DFT results

HSE06 hybrid DFT gives Na2InAlSe3S in P1, #1 (remark: doubtful: it includes the strain energy of another functional's geometry) an energy relative to the composition-weighted average of Na2InAlSe4 and Na2InAlS4 in their I-4 forms of 1.343 meV/atom.